Computed values

| Crystal | Method | Remark | 0 K thermochemical limit for the reaction [eV] |
|---|---|---|---|
| YCl₂ + F⁻ channel of DEA to gaseous YFCl₂ | ωB97M-V//ωB97X-D3(BJ) | not checked against measurements | 3.50 |
| electron-impact ion-pair formation from gas-phase GaH₃(OH₂) producing GaH₃⁻ and H₂O⁺ | CCSD(T)//ωB97X-D3(BJ) | not checked against measurements | 12.71 |
| gas-phase dissociative ionization e⁻ + Pt(CO)2(SMe2) → Pt(CO)(SMe2) + CO⁺ + 2 e⁻ | PBE0-D3(BJ)//ωB97X-D3(BJ) | not checked against measurements | 15.03 |
| W(OH) + O⁻ channel of DEA to gaseous WO(OH) | ωB97M-V//ωB97X-D3(BJ) | not checked against measurements; a ground state's spin is unsure | 5.96 |